Formula, Space group, Method, Imaginary part of the dielectric constant due to interband transitions at 3 eV, Imaginary part of the dielectric constant due to interband transitions at 5 eV
TiTaRhIr, I-4m2, r²SCAN, 22, 15